crystal & space group & method & remark & m$_h$* (harmonic average over directions) [mₑ] \\
\hline
monoclinic B$_8$N$_2$AsP$_3$Sb$_2$ & #5 & LMBJ & doubtful & 0.504 \\